First-principles data

| Compound | Case | Method | Length of the new Co-O bond in the product [Å] |
|---|---|---|---|
| hydroxylated α-Al2O3(0001) with 15.3 bridging OH/nm² | reaction O-H* + Co(iPr-amd)2 → O-Co(iPr-amd)* + HiPr-amd (first ligand exchange; iPr-amd = N,N'-diisopropylacetamidinato), surface cell area 1.37 nm² | r²SCAN+rVV10 | 1.91 |